amorphous InGaZnO4, O atom (bonded to 2 In and 1 Ga; 3.83 Å from the defect) at an O vacancy holding one H (charge +1; as H on metal; the missing O was bonded to 2 In and 1 Zn; nearest metals In at 2.0 Å, In at 2.2 Å, Zn at 2.6 Å, Ga at 3.4 Å and Ga at 3.6 Å) / DFT (r2SCAN) (remark: such values missed their lab check; a learned potential made the glass; includes a lasting rearrangement of the glass) / quadrupole coupling C_Q of ¹⁷O 3.32 MHz / field-gradient asymmetry η 0.67